DFT results

According to AM05, Fe3PtCo4 (space group P4/mmm) has a density of states within about 0.2 eV of the Fermi level of 0.758 states/eV per atom, a spin polarisation near the Fermi level of -57.59 % and a largest spin moment on one atom of 2.731 μB.
At the r²SCAN level, orthorhombic BMo (-0.8% uniaxial deformation along [010]) shows an energy relative to the unstrained cell of 0.874 meV/atom and a uniaxial stress, positive in tension of -3.532 GPa.
At the HSE level, monoclinic SSeTe₄Zn₆ (space group Cm) shows a calculated band gap of 2.05 eV.
According to r²SCAN+D3(BJ)-ATM, NbWPtCu (space group Pmm2) (at 8 GPa) has a density of states within about 0.2 eV of the Fermi level of 0.624 states/eV per atom and a mean Fermi velocity of 4.229 10⁵ m/s.